Calculated properties

When MgCdZn$_{4}$O$_{6}$ (Cm) is calculated with HSE06, the computed smallest direct gap is 2.376 eV.